DFT results

- Bi2Mn in I4/mcm: DFT-r2SCAN heat of formation 0.09 eV/atom
- BiAgK2 in Cmcm: HSEsol heat of formation -0.38 eV/atom
- KGdS2 in R-3m: DFT-r2SCAN maximum local moment m_max 6.97 μB, saturation magnetisation μ_0M_s 0.00 T, ferromagnetic stabilization energy relative to the lowest competing magnetic order -2 meV per magnetic atom
- NbI4 in Cmc21: r²SCAN+D4 heat of formation -0.58 eV/atom [observed: formation enthalpy -260 kJ/mol]
- NaBa3Ru2O9 in P63/mmc: DFT-r2SCAN crystallographic density Dx 6.00 g/cm3, energy relative to competing phases -11 meV/atom, cohesive energy 5.14 eV/atom, electronic DOS g(EF) 0.31 per eV per atom
- Zn2CrO4 in Fd-3m, bands: r2scan: DFT-r2SCAN frontier d-band width W 0.75 eV, maximum hopping amplitude t_max of the frontier d bands 0.070 eV, on-site energy spread within the frontier d manifold 0.00 eV
- orthorhombic PbSrO3 in Pnma: DFT-r2SCAN O2 release energy 1.86 eV per molecule, first-step weight loss due to O2 release 2.3 %
- K2HfIrO6 in Fmmm: DFT-r2SCAN maximum local moment m_max 1.01 μB, saturation magnetisation μ_0M_s 0.00 T, ferromagnetic stabilization energy relative to the lowest competing magnetic order -97 meV per magnetic atom
- NaAlH4 in I41/a: DFT-PBE bulk modulus K 19 GPa
- Tb2O3 in R-3c: DFT-r2SCAN crystallographic density Dx 8.22 g/cm3, energy relative to competing phases 49 meV/atom [observed: Tb2O3 (cubic, Ia-3): density 7.9 g/cm³]
- SbBO3 in I41: DFT-PBE magnetization M 0.00 μB/atom
- cubic SnK2Cl6 in Fm-3m: DD-RSH-CAM with spin-orbit coupling calculated band gap 5.75 eV